Calculated properties

Compound; Symmetry; Method; Result
Co7O2(AsO6)(AsO4); Imma; HSE; max. abs. magnetic moment per Co atom (within atomic spheres) 2.60 μ_B
monoclinic Mg₃Ra₂H₁₀; C2/m; r²SCAN; "occupation n_1s per H atom 1.7; H 1s-band center vs. VBM (occupied states) -1.72 eV"
orthorhombic Ni₆Ca₃As₅; Pmmn; r²SCAN; "nearest-neighbour Ni–As distance 2.33 Å; Ni–Ni nearest-neighbor distance 2.48 Å; nearest-neighbour Ca–As distance 2.96 Å; nearest-neighbour Ca–Ni distance 2.99 Å"
cubic MnCdCs₂Cl₆; Fm3̄m; r2SCAN+U+rVV10; calculated bandgap energy 2.6 eV
tetragonal AlPd₂MgSr; I4̄m2; r²SCAN; "Sr 4d contribution to N(EF) in states per eV per Sr atom 0.43; Pd 4d contribution to N(EF) in states per eV per Pd atom 0.16; Al 3p contribution to N(EF) in states per eV per Al atom 0.62"
orthorhombic PtBa₃; Cmcm; r2SCAN+rVV10; "reflectance at 450 nm 31 %; reflectance at 550 nm 51 %; reflectance at 633 nm 55 %; reflectance at 650 nm 55 %"
triclinic AgI₂Br₄; P1; r2SCAN+rVV10; "avg. Bader vol. (Ag) 19.7 Å3; avg. Bader vol. (I) 36.8 Å3; avg. Bader vol. (Br) 33.1 Å3"
Ag3SbS4; I-42m; r²SCAN; "shear modulus 11.7 GPa; Young modulus 32.8 GPa; Poisson's ratio (μ) 0.40; density 4.91 g cm⁻³; bulk modulus under hydrostatic loading 53.8 GPa; universal anisotropy index A^U 1.1"
monoclinic Ga₂Te₂ICl; Cm; r2SCAN+rVV10; "E_hull 52 meV/atom; E_coh 2.94 eV atom⁻¹; density 4.52 g cm⁻³; ΔHf (incl. SOC) -0.624 eV atom⁻¹"
trigonal Ru₃Mo₂V₄; P3̄m1; r²SCAN; "reflectance at 450 nm 63 %; reflectance at 550 nm 62 %; reflectance at 633 nm 65 %; reflectance at 650 nm 65 %"
triclinic FeSrN₂; P1̄; r²SCAN; "E_hull 36 meV/atom; E_coh 4.58 eV atom⁻¹; density 4.96 g cm⁻³"
monoclinic RhSc₂GeSi; C2/m; r²SCAN; maximum ρλ over the transport axes 32.3 ×10⁻¹⁶ Ω m²